Simulation summary

r²SCAN+rVV10 predicts that the band of the antisymmetric Si-N stretch of NH bonded to two Si (one mode per cell) at the reacting site after the step N-H* + MoF6 → N-MoF5* + HF on β-Si3N4(0001) with 6.0 NH2 and 6.0 NH per nm² (1.5 nm² cell) (remark: other bonds also changed, which the equation doesn't show; the product may have lower forms; less sure, as it couples to atoms that were held) has a contrib. of named motion to band of 78 %.